Formula & Symmetry & System & Functional & Remark & Calculated band-gap energy [eV] & observed \\
\hline
ZnCdMgO$_3$ & P3m1, no. 156 & - & PBEsol & - & 0.21 & - \\
ordered W$_{0.5}$Mo$_{0.5}$O$_3$ & P4/n, no. 85 & ε$_{biax}$ = +1.2% in the (001) plane & PBEsol & - & 0.49 & - \\
AlB$_5$N$_6$ & P-62m, no. 189 & - & PBE+D3 & - & 3.74 & - \\
Al$_2$InN$_3$ & P3m1, no. 156 & - & PBE0@PBE & - & 2.97 & - \\
AlB3N4 & Imm2 & at 3 GPa & GFN1-xTB (tight binding) & doubtful: it relaxed to a cell whose proportions differ from the given one's by over 8% & 1.54 & - \\
LuF3 & P-3m1 & at 4 GPa & HSE06@PBE & - & 10.09 & - \\
chalcopyrite copper indium disulfide & - & ε$_{biax}$ = -1% in the (100) plane & PBE & - & 0.00 & unstrained CuInS2 (chalcopyrite, I-42d): band gap = 1.5 eV \\
AlGaCu & Pmmm, no. 47 & - & LDA & - & 0.00 & - \\
CsScHf2O6 & P4/mmm & - & PBEsol & - & 1.72 & - \\
ordered In$_{0.5}$Ga$_{0.5}$Se & I222, no. 23 & constrained to the InGaTe$_2$ lattice & BLYP & - & 0.59 & - \\
gamma-tellurium(IV) oxide & P2$_1$2$_1$2$_1$, no. 19 & under uniaxial strain of +0.8% in the [100] direction & HSE06@PBE & - & 4.06 & unstrained TeO2 (amorphous): optical gap = 3.37 eV \\
InScO$_3$ & P6$_3$/mmc, no. 194 & constrained to the ScGaO$_3$ lattice & PBE & - & 2.55 & - \\
wurtzite Si$_{0.5}$Ge$_{0.5}$ & P6$_3$mc, no. 186 & - & PBE0 & - & 1.79 & Si0.5Ge0.5 (alloy, amorphous): optical gap = 1.45 eV (film, hydrogenated a-Si,Ge:H, about 50 at.% Ge, glow discharge, Tauc plot) \\
InAgPCl & P-6m2, no. 187 & pressure: 6 GPa & WC & - & 0.00 & - \\
ordered Sn$_{0.25}$Si$_{0.75}$O$_2$ & P1, no. 1 & - & optB86b-vdW & - & 3.64 & - \\
ordered Sn$_{1.5}$Ge$_{0.5}$C & P6$_3$mc, no. 186 & -2.25% biaxial strain in (0001), no Poisson relaxation & revTPSS & - & 0.00 & - \\